DFT results

Sc$_6$Ir$_3$RhSn$_2$ (space group I4mm) was studied in PBEsol, where its DOS near E$_F$ (about ±0.4 eV) equals 0.476 states/eV per atom and its excess enthalpy over a mechanical mixture of P4/mmm Sc$_3$Ir$_2$Sn and P4/mmm Sc$_3$Rh$_2$Sn equals -2.038 meV per atom.
Within PBEsol, a (11$\bar{2}$0)-oriented SrPtZn surface (space group P$\bar{6}$m2) (10.8 Å thick film) is found to have a DOS near E$_F$ (about ±0.2 eV) of 0.410 states/eV per atom.
ScHfP$_2$ (space group I4$_1$/amd) was studied in HSE06 (remark: doubtful: it includes the strain energy of another functional's geometry), where its heat of formation equals -1.58 eV atom⁻¹.
Within MS-B86bl, a (10$\bar{1}$0)-oriented Ti$_3$Pd$_4$In$_2$ surface (space group P$\bar{3}$m1) (7.7 Å thick film) is found to have a work function Φ of 4.09 eV.
Within MACE-MPA-0 (machine-learned potential), a neutral Mg-on-Ga antisite in MgRuNiGa (space group F-43m) (32-atom cell, from the pure elements) is found to have an E$_f$ of 1.04 eV.
a (100)-oriented CrGeO$_4$ surface (space group I4$_1$md) (9.3 Å thick film) was studied in LDA, where its work function Φ equals 5.94 eV.
Within r²SCAN+rVV10, a Fe$_\text{Co}$ center (next to 6 Co, 2 Ge and 3 Si) in Co$_7$Ge$_3$Si (space group P3m1) (1 out of 21) (remark: doubtful: the cells may differ in a second way, such as a distortion that only some of them made, so their differences needn't come from the stated change) is found to have a DOS near E$_F$ (about ±0.4 eV) of 0.688 states/eV per atom and a DOS spin polarization near E$_F$ of -35.81 %.
Zn$_5$SSe$_2$Te$_2$ (space group Cm) was studied in PBEsol, where its heat of formation equals -0.57 eV atom⁻¹.
A S$_\text{Se}$ center (site 2 of 3) in Ba$_2$GeSe$_4$ (space group P2$_1$/m) (1 out of 16) was studied in optB88-vdW, where its computed maximum bandgap in the neighbourhood of the Fermi energy equals 1.618 eV and its computed occupied-unoccupied gap equals 1.618 eV.
A sheet of Zr2Sn3S7Se3 (space group Cm) (1 layer) was studied in LDA, where its ionization energy equals 6.41 eV.
a (10$\bar{1}$1)-oriented Mo$_6$Ni$_7$ surface (space group R$\bar{3}$m) (12.1 Å thick film) was studied in PBEsol, where its computed band-gap energy equals 0.00 eV.
A neutral V$_\text{Ta}$ center in TaWCN (space group P$\bar{6}$m2) (32-atom host supercell, chemical potentials taken from the elemental phases) was studied in LDA (remark: doubtful: it includes the strain energy of another functional's geometry), where its E$_f$ equals 4.57 eV.
In$_8$P$_5$As$_3$ (space group Cm) was studied in HSE06, where its computed maximum bandgap in the neighbourhood of the Fermi energy equals 0.961 eV and its computed occupied-unoccupied gap equals 0.961 eV.
Within PBEsol, Ba3In2AsP3 (space group Cm) is found to have an excess enthalpy over a mechanical mixture of C2/m Ba$_3$In$_2$As$_4$ and C2/m Ba$_3$In$_2$P$_4$ of 11.96 meV per atom.
a (001)-oriented ε-FeSi-type nickel monosilicide surface (8.9 Å thick film) was studied in HSE06, where its work function Φ equals 4.84 eV. Measurements on NiSi (Pnma) find a work function of 4.82 eV.
The (010) surface of CuInSTe (space group Cc) (4.1 Å film) was studied in WC (remark: doubtful: it includes the strain energy of another functional's geometry), where its γ$_{surf}$ equals 0.37 J/m².
Within r2SCAN, Mo2HfTaC2N2 (space group C2/m) is found to have a DOS near E$_F$ (about ±0.4 eV) of 0.429 states/eV per atom.
Within HSEsol, a (001) film of RaCrS$_2$ (thickness t ≈ 9 Å (ordered-cell indices), O substitution at the outermost S sites) is found to have a magnetic moment per atom of 1.00 μB/atom.
Pb substituting for Al in Ta6AlGe (space group Pm-3) (1 in 4) was studied in SCAN+rVV10, where its DOS near E$_F$ (about ±0.4 eV) equals 0.949 states/eV per atom.
Within GFN1-xTB (tight binding), a neutral V$_\text{Ag}$ center in AgCu$_2$I$_4$ (space group I$\bar{4}$) (35-atom host supercell) is found to have a DOS near E$_F$ (about ±0.4 eV) of 1.511 states/eV per atom.
Within r²SCAN+D3(BJ)-ATM, a neutral O$_\text{i}$ center in SrRh$_2$O$_6$ (space group P$\bar{3}$1m) (27-atom host supercell, chemical potentials taken from the elemental phases) is found to have an E$_f$ of 0.48 eV.
Within HLE17, the (110) surface of aluminium nitride (AlN) (space group P4$_2$/mnm) (5.6 Å thick film) is found to have an electron affinity χ of 4.57 eV. Experiment gives AlN (phase not stated) an electron affinity of 1.9 eV (clean surface, approximate).
Within r2SCAN, an Ir$_\text{Co}$ center (12-fold site) in Co$_2$Al$_5$ (space group P6$_3$/mmc) (1 out of 8) is found to have a DOS near E$_F$ (about ±0.4 eV) of 0.244 states/eV per atom.
P substituting for S in RbEuS2 (space group R-3m) (1 in 14) was studied in rMS-RPBEl, where its DOS near E$_F$ (about ±0.4 eV) equals 1.034 states/eV per atom, its DOS spin polarization near E$_F$ equals 97.07 %, its cell spin magnetic moment equals 41 μ_B and its maximum spin magnetic moment on a single atom equals 6.236 μ_B.